DFT results

| Formula | Space group | experiment | Method | Remark | Result |
|---|---|---|---|---|---|
| CsCl-type CaHg | Pm-3m | - | r2SCAN | - | ρ 7.55 g/cm3; decomposition energy ΔEd (compound minus competing phases) -74 meV atom⁻¹; atomization energy per atom 1.88 eV/atom; density of states at the Fermi level 0.545 per eV per atom |
| Magnéli phase V₅O₉ | - | formation enthalpy -3380.4 kJ/mol (298 K) | r2SCANh | - | heat of formation -2.76 eV/atom |
| Ba₂GdWO₆ | Fm3̄m, cubic | - | r2SCAN | the magnetic order is undecided | maximum atomic magnetic moment μ_max 6.87 Bohr magnetons; net magnetization 0.61 T; absolute spin polarisation at the Fermi level 87 %; energy of the lowest non-ferromagnetic order relative to the ferromagnetic state 2 meV per magnetic atom |
| LiYW₂O₈ | P2/c, monoclinic | - | r2SCAN | - | net spin moment 0.00 μB/atom |